Calculated properties

crystal; symmetry; system; functional; remark; result
PbSn5Se6 (lead tin selenide); C2/m; -; SOGGA11; without LO-TO splitting; top optical phonon 152 cm-1
HfNbGaC; P-3m1; -; PBEsol+DMFT; -; "largest lasting moment of a d shell in the paramagnet 0.059 μB; largest instantaneous moment of a d shell 1.697 μB; mass enhancement of the quasiparticles 1.045"
PtIrSi (platinum iridium silicide); P4/nmm; -; r²SCAN; -; "density 15.41 g/cm³; mean distance to the nearest neighbour 2.309 Å; lattice constant a 3.856 Å; lattice constant c 6.019 Å; mean distance from the Ir site to its 12 nearest neighbours 2.716 Å"
SrAgSi (strontium silver silicide); P63/mmc; with the lattice vectors of SrCuSi; GGA-PBEsol; -; lowest optical phonon at the zone centre (negative if imaginary) 64.07 cm⁻¹
HfV3B8 (hafnium vanadium boride); P6/mmm; -; GGA-PBEsol; -; "elastic constant C33 498.9 GPa; elastic constant C44 252.6 GPa; Poisson's ratio (Hill average) 0.158; longitudinal speed of sound in a polycrystal 9.414 km/s; transverse speed of sound in a polycrystal 5.999 km/s; elastic Debye temperature 974.7 K"
WV3C4 (tungsten vanadium carbide); P-6m2; with the lattice vectors of WMo3C4; r²SCAN; -; density of states within about 0.2 eV of the Fermi level 0.861 states/eV per atom
GeSi5; C2/m; -; GGA-PBEsol; without LO-TO splitting; top optical phonon 498 cm-1
BaZnSbH; P3m1; -; MACE-MPA-0+D3(BJ) (machine-learned potential); without LO-TO splitting; top optical phonon 1112 cm-1